Simulation summary

crystal, method, result
junction between β-(AlxGa1−x)2O3 (x = 0.375) and β-AlInxGa1−xO3 (x = 0.5) on β-Ga2O3(−201), a dielectric-dependent hybrid + spin-orbit coupling, conduction band offset ΔE_c (positive if lower in β-Al0.75Ga1.25O3) -0.271 eV; theoretical band gap E_g of β-Al0.75Ga1.25O3 5.73 eV; theoretical band gap E_g of β-AlIn0.5Ga0.5O3 5.13 eV
LaOBr on PdSe2, r²SCAN+rVV10 with HSE06 band edges, conduction band offset ΔE_c (positive if lower in PdSe2) 1.32 eV